Task: estimate the r²SCAN result for an extra In atom in fluorosilicate glass (SiOF) with 7% F (mean over cells' lowest sites) (remark: not checked against measurements; the glass is a bond-switching model).
Answer: (+1/0) donor level above the valence band 5.15 eV

Q: What does ωB97M-V//ωB97X-D3(BJ) give for GeH<sub>3</sub>⁺ formation by elimination of neutral SiCl<sub>3</sub> from gas-phase Si(GeH<sub>3</sub>)Cl<sub>3</sub>⁺ (remark: not checked against measurements)?
A: The ΔE<sub>diss</sub>(0 K) is 1.47 eV.

Q: What does r²SCAN give for interstitial Mo (Mo<sub>i</sub>) in diamond-cubic Ge?
A: The Bader charge of the Mo atom in charge state +1 is 0.46 e.

Q: What does r²SCAN+SOC give for NiAs-type CuSn (P63/mmc) (remark: not checked against measurements)?
A: The square of the intraband plasma energy along the a axis is 71.7 eV² and the (ħω_p,c)² is 57.7 eV².

Q: What does B2GP-PLYP-D3(BJ)//ωB97X-D3(BJ) give for gaseous Re(NH2) (name: amidorhenium) (remark: not checked against measurements; a structure keeps a stray imaginary mode)?
A: The adiabatic electron affinity (EA_a) is 0.63 eV.

Q: What does r²SCAN give for an O atom (bonded to 2 In and 1 Zn; 2.66 Å from the defect) at interstitial H (charge -1; as a hydroxyl; nearest metals In at 2.6 Å, In at 2.6 Å, Zn at 2.7 Å, In at 2.7 Å and Zn at 2.7 Å) in amorphous ternary oxide containing indium and zinc in a mole ratio of 1 to 1 (remark: not checked against measurements; a learned potential made the glass; the structure isn't a minimum in HSE06; it may ionize in a larger cell; metals trap two of the electrons, and in HSE06 such forms are almost never as stable as charge +1; includes a lasting rearrangement of the glass; without the cell's charged background, about 0.2 eV higher per unit of positive charge; with the core hole its sign may differ)?
A: The initial-state oxygen 1s core-electron binding energy minus its mean value in the film without defects is -0.21 eV and the initial-state chemical shift of the O 1s XPS binding energy from the same atom's defect-free value is -0.12 eV.

Task: estimate the ωB97M-V//r²SCAN+rVV10 result for the etch step *Hf + *OH + HF(g) → *Hf-F + H2O(g) (HF turning OH into H2O) on OH-covered amorphous HfO<sub>2</sub> (6.7 nm⁻²) (surface unit cell of 1.19 nm²) (remark: not checked against measurements; a better way to the gas may need less; one patch of a glass that a learned potential made; other bonds change too).
Answer: desorption energy (E<sub>des</sub>) of the gas-phase product 0.94 eV

Task: estimate the ωB97M-V//r²SCAN+rVV10 result for the reaction O-H* + MoO2Cl2 → O-MoO2Cl* + HCl at a full inhibitor layer of butylphosphonic acid (bound by BuPO3H2 + OH* → PC4H10O3* + H2O; 3.4 per nm²), less one molecule per cell, on amorphous SiO<sub>2</sub> with 4.1×10¹⁴ OH/cm² (1.45 nm² surface unit cell) (remark: not checked against measurements; an unconfirmed saddle; one patch of a glass that a learned potential made; the slab has a lower form).
Answer: saddle-point energy relative to the isolated reactants -0.18 eV and barrier height measured from the adsorbed state 1.09 eV

Q: What does GGA-PBEsol give for HfO<sub>2</sub>:Ba (6.25 cat%) in the monoclinic P21/c phase with compensating V_O on 3.12% of sites (0 GPa, Hf<sub>30</sub>Ba<sub>2</sub>O<sub>62</sub> quasirandom supercell, single configuration) (remark: not checked against measurements)?
A: The energy difference from the polar Pca2_1 phase, E − E(Pca2_1) is -12.0 meV per formula unit.

Task: estimate the GGA-PBEsol result for the band of the wag of AsH2 bonded to Si (one mode per cell) at the reacting site after the step AsH3(g) → AsH2* + H* (at the two atoms of one dimer (bare Si and bare Si)) on bare Si(001)-2×1 (2.4 nm² supercell) (remark: not checked against measurements; the product may have lower forms; rough, from few k-points).
Answer: sum of the two in-plane components of the infrared intensity per cell 45 km/mol

Task: estimate the r²SCAN+rVV10//rev-vdW-DF2 result for Hf(NH2)(HI)I3 adsorbed on Hf/N-terminated HfN(100) (remark: the same calculation in rev-vdW-DF2 missed its lab check; the program warned about an electronic state).
Answer: reaction energy to form it from solid hafnium and gaseous HI, NH<sub>3</sub> and H<sub>2</sub> -10.48 eV

Q: What does LAK on r²SCAN geometries give for an In atom (with a share of the trapped electrons; neighbours O at 2.14, 2.25, 2.26, 2.29 and 2.46 Å; nearest metal Zn at 2.69 Å; 1.94 Å from the defect) at an O vacancy (charge 0; the missing O was bonded to 1 In and 3 Zn; nearest metals Zn at 1.6 Å, Zn at 1.8 Å, In at 1.9 Å, Zn at 2.5 Å and Ga at 3.3 Å) in non-crystalline InGaZnO<sub>4</sub> (remark: such values missed their lab check, which had only other elements; a learned potential made the glass)?
A: The ¹¹⁵In nuclear quadrupole coupling constant (C_Q) is -231 MHz and the electric field gradient asymmetry parameter is 0.59.

Task: estimate the r²SCAN+rVV10 result for a RhAl(001)/PbTiO<sub>3</sub>(001)/RhAl(001) capacitor (P4mm film, Rh-terminated electrodes) under short-circuit boundary conditions (16 cation planes thick, ending in TiO2 below and PbO above, CsCl-type RhAl strained to fit the film, abrupt single-domain model, polarized toward the top interface) (remark: not checked against measurements; the electrode is strained by up to 7.8%).
Answer: zero-field out-of-plane polarisation of the structure at the centre of the film 87.9 μC/cm2, electric displacement field at the center of the film 87.4 μC/cm2 and out-of-plane strain at the film center relative to bulk with the same in-plane lattice parameters -0.5 %

Task: estimate the LAK on r²SCAN geometries result for a Ga atom (bonded to 4 O at 1.79 to 1.91 Å) in amorphous indium gallium zinc oxide with an atomic ratio of In:Ga:Zn = 1:3:2 (defect-free, melt-quenched sample 5) (remark: such values missed their lab check; a learned potential made the glass).
Answer: ⁷¹Ga C_Q 22.5 MHz

Task: estimate the PBE0-D3(BJ)//ωB97X-D3(BJ) result for gaseous GaBr3(OMe2) (name: tribromo(dimethyl ether)gallium) (remark: not checked against measurements).
Answer: vertical ionization energy 9.66 eV, ionization energy (adiabatic) 9.26 eV, adiabatic electron affinity (anion is a weakly bound complex of fragments) 1.39 eV and vertical detachment energy of the anion (weakly bound fragments) 3.35 eV

Task: estimate the r²SCAN result for AlN (P6<sub>3</sub>mc) (WZ, [2-1-10] compression, other σ<sub>ij</sub> = 0) (remark: past the first instability in r2SCAN).
Answer: E<sub>strain</sub> at 28% compressive strain 1758.7 meV/atom, E<sub>strain</sub> at 29% compressive strain 1943.2 meV/atom, E<sub>strain</sub> at 29.5% compressive strain 2036.9 meV/atom and E<sub>strain</sub> at 30% compressive strain 2127.6 meV/atom